Simulation summary

Cd2HgS3 (I-4m2), +1% biaxial strain in the (001) plane by PBEsol (remark: without LO-TO splitting) => highest optical phonon frequency at Γ 277 1/cm
Li₂CuW₂O₈ (P1̄), -1.5% uniaxial strain parallel to [100] by PBE => me* 1.14 m_0
Cd₃ZnSe₄ (Cm), +2% biaxial strain in (010), no Poisson relaxation by GLLB-SC => hole effective mass mh* harmonically averaged over directions 0.274 m_0
ScAlN₂ (P3m1) by HSE06 => calculated Eg 4.53 eV